DFT results

## HfZr2N3 (space group #187)
PET-MAD-S 1.6 (machine-learned potential) results
remark: without LO-TO splitting
highest zone-center phonon: 641 cm-1

## ZnHg3Se2Te2 (space group #35)
revM06 results
volume: 30.6 Å³/atom

## Hg3Zn3Se3STe2 (space group #8)
DFT (PBEsol) results
volume: 26.7 Å³/atom

## GaAlS2Se (space group #8), +0.5% biaxial strain in the (100) plane
DFT (PBEsol) results
remark: without LO-TO splitting
highest zone-center phonon: 485 cm-1

## AgGa2BiTe2 (space group #119)
SevenNet-0 (machine-learned potential) results
formation energy: -0.19 eV/atom

## D019 Ti3Sn (space group P63/mmc)
DFT (LDA) results
remark: doubtful: it includes the strain energy of another functional's geometry
formation energy: -0.33 eV/atom

## CaMgAu2 (space group #123)
DFT (PBEsol) results
remark: doubtful: it relaxed to a cell whose proportions differ from the given one's by over 8%
volume: 20.1 Å³/atom

## LaZrCo2Ge2 (space group #164)
DFT (r2SCAN) results
density: 7.419 g/cm³
mean distance to the nearest neighbour: 2.590 Å
lattice constant a: 4.213 Å
lattice constant c: 7.181 Å
mean distance from the Co site to its 7 nearest neighbours: 2.546 Å

## ZrTiP2O (space group #12)
DFT (r2SCAN) results
lowest optical phonon at the zone centre (negative if imaginary): 97.19 cm⁻¹

## VMoP2 (space group P-3m1)
LAK results
theoretical band gap: 0.00 eV

## SrMgAu2Ga2 (space group #164)
DFT (r2SCAN) results
volume: 21.4 Å³/atom

## Ca2LaC2 (space group #166)
r2SCAN+D3(BJ) results
lowest optical phonon at the zone centre (negative if imaginary): -31.81 cm⁻¹

## CoGe2 (space group Fm-3m), on the lattice of CoSi2
DFT (r2SCAN) results
magnetic moment: 0.00 μB/atom

## Mg5Zn2O7 (space group #139), at 5 GPa
DFT (PBEsol) results
lowest optical phonon at the zone centre (negative if imaginary): 99.14 cm⁻¹
mean lattice thermal conductivity at 300 K: 21.93 W/(m K)
lattice thermal conductivity across the c axis at 300 K: 24.74 W/(m K)
mean lattice thermal conductivity at 300 K with a single isotope of each element: 22.76 W/(m K)

## Na2AlGaS4 (space group #82)
PET-OMAD-S (machine-learned potential) results
volume: 22.4 Å³/atom

## Ir2SbAsSe2 (space group #4), -0.75% uniaxial strain along [001]
PET-OMAD-S (machine-learned potential) results
volume: 18.5 Å³/atom